When Au₅Sn [Cmmm, No. 65] is calculated with r2SCAN, the D(EF) is 0.29 per eV per atom.

When B2 YZn [Pm-3m, No. 221] is calculated with r2SCAN, the D(EF) is 0.95 per eV per atom.

We ran r2SCAN on L12 ScRh₃ and found that its D(EF) is 0.87 per eV per atom.

We ran r2SCAN on HfNbCu₂Sn₄ [P4mm, No. 99] and found that its D(EF) is 0.23 per eV per atom.

We ran r2SCAN on Hf2RhAl3 [P63/mmc] and found that its D(EF) is 0.64 per eV per atom.

When Ba₃Ga₂Si₃ [Cmcm, No. 63] is calculated with r2SCAN, the D(EF) is 0.49 per eV per atom.

We ran r2SCAN on TaMo2Cr [P4mm] and found that its D(EF) is 0.45 per eV per atom.

We ran r2SCAN on Mn₃Ru [Immm, No. 71] and found that its D(EF) is 0.49 per eV per atom.

We ran r2SCAN on YMnFe₄ [F-43m, No. 216] and found that its D(EF) is 1.16 per eV per atom.

When Ni₃PdZn₄ [R-3m, No. 166] is calculated with r2SCAN, the D(EF) is 0.50 per eV per atom.

When Ni₃Rh₂Ga₈ [Cmmm, No. 65] is calculated with r2SCAN, the D(EF) is 0.43 per eV per atom.

We ran r2SCAN on Y₂Fe₃Ge₄ [Cmce, No. 64] and found that its D(EF) is 0.47 per eV per atom.